Calculated properties

Task: estimate the RPBE result for the hop of a host Al atom into an adjacent Al vacancy in Al-Ti compound Al2Ti in Cmmm (2.86 Å hop from Al 2d to Al 4j, jump vector (0.5, -0.17, 0) in fractional coordinates, a < b) (remark: not checked against measurements).
Answer: forward hop barrier 0.97 eV and reverse migration barrier 1.45 eV